DFT results

At the RPBE level, H2Se adsorbed on a bare TiN(100) slab (intact molecule, surface coverage 0.86 nm^-2) (remark: the program warned about an electronic state) shows a shortest Se(adsorbate)-Ti(surface) bond length of 3.06 Å.